DFT-r2SCAN predicts that a Zn atom (neighbours O at 1.85, 1.90 and 1.95 Å; nearest metal Ga at 2.85 Å; 2.48 Å from the defect) at an O vacancy (charge +2; the missing O was bonded to 2 Ga and 1 Zn; nearest metals Ga at 1.9 Å, Ga at 2.1 Å, Zn at 2.5 Å, Ga at 3.4 Å and Ga at 3.5 Å) in amorphous ternary oxide containing gallium and zinc in a mole ratio of 2 to 1 (remark: such values missed their lab check; a learned potential made the glass) has a ⁶⁷Zn quadrupolar coupling constant C_Q of 47.3 MHz and a quadrupolar asymmetry of 0.66.
DFT-r2SCAN predicts that a near-interface Si dangling bond with three N back-bonds at Si₃N₄ on both polar faces of Al₀.₂₅Ga₀.₇₅N (5.1 Å into the amorphous Si3N4 from interface 2, the N face, (000-1), of Al0.25Ga0.75N against Si3N4, total charge 0, reaction: Si• + NH3 → Si-NH2 + H) (remark: one path at one site in one model; the bonds that change differ from those named; not checked against measurements) has a transition-state energy, ETS, with the bare neutral dangling bond and NH₃ in the gas phase as the energy zero of 0.80 eV and an energy of the final state with respect to the neutral dangling bond plus free NH₃ of 0.59 eV.
r2SCAN+rVV10 gives monolayer SiGeSeTe adopting the SnS structure, with Si and Te located above Ge and Se (homogeneous ferroelectric switching, lattice constants fixed, s the path length over all atoms) (remark: not checked against measurements; the gap closes away from the polar form, so it's sensitive to the k-mesh) an energy at a distance of 0.09 Å along the path minus the initial energy of 10.7 meV per 4-atom cell, an energy at a distance of 0.22 Å along the path minus the initial energy of 70.1 meV per 4-atom cell, an energy at a distance of 0.32 Å along the path minus the initial energy of 126.5 meV per 4-atom cell, an energy at a distance of 0.42 Å along the path minus the initial energy of 166.4 meV per 4-atom cell and an energy at a distance of 0.56 Å along the path minus the initial energy of 186.3 meV per 4-atom cell.
DFT-PBEsol gives ruthenium diffusion along the CSL heterointerface of Rh(111) and β-phase Si₃N₄(0001) (lattices matched 25:3 by surface cells, in-plane rotation 30°, Si₃N₄ lattice strained to fit by 2% and 2%) (remark: the same calculation in r2SCAN missed its lab check; an idealized interface; not relaxed in its magnetic state) a segregation energy relative to the most stable site in bulk Rh (negative = favourable) of -0.09 eV.
DD-r2SCAN + one-dimensional multiphonon theory with HSE06 coupling predicts that a platinum dopant on a zinc site (Pt_Zn) in zincite (ZnO) (μ_tot(q = 0) = 0 μB, μ_tot(q = -1) = 1 μB, q = 0 in a metastable atomic configuration) (remark: a lower electronic state was found; such values missed their lab check badly, and real capture can be far faster) has a direct NMP electron capture cross section, 300 K, charge state 0 of 6.1e-14 cm².
DFT-HSE06 predicts that the lanthanum-yttrium pair (La_Zr–Y_Zr) in monoclinic ZrO₂ (q = -1, S = 1/2, approximately C1 symmetry) (remark: this charge is never the stable one) has a total lanthanum spin population of 0.03 electrons, a total oxygen spin population of 0.99 electrons, a total yttrium spin population of -0.01 electrons and a total zirconium spin population of -0.02 electrons.
r2SCAN-D4/SMD//B3LYP-D4 gives NH₄⁺-assisted cleavage by F⁻ of the Ge–Si bond in a GeH₃-SiH₃ cluster representing SiGe in water (alternative to the most favorable pathway found, direct with no intermediate adduct, 3 additional explicit H₂O, 1 M preformed etchant complex) (remark: this method missed its lab check; rough, as a constrained structure stands in for a saddle; ωB97M-V's barriers for Ge and SiGe are far above those from measured etch rates) a ΔG‡(25 °C, largest rise from reactants or any earlier minimum) of 166.4 kJ/mol.
harmonic transition-state theory on r2SCAN+rVV10//rev-vdW-DF2 gives the surface reaction of adsorbed AlH₃I with adsorbed Cu, giving adsorbed AlH₂I and CuH, on the mixed Al/Cu-terminated (001) face of η2-CuAl with axes ordered b < c < a (remark: the same calculation in rev-vdW-DF2 missed its lab check on barriers; the saddle is only one stage's, and another may be higher; DFT didn't follow the whole path) a log10 of the forward rate constant in s⁻¹ at 200 °C, per site at unit coverages of 9.5, a log10 of the forward rate constant in s⁻¹ at 300 °C, per site at unit coverages of 10.2, a log10 of the forward rate constant in s⁻¹ at 400 °C, per site at unit coverages of 10.7 and a base-10 logarithm of the per-site reverse rate constant in s⁻¹ at 300 °C and unit coverages of 6.4.